Computed values

Y2Al5BN8 in P3m1 (at 6 GPa) was studied in vdW-DF-C09, where its directionally averaged hole effective mass (harmonic mean) equals 0.821 mₑ.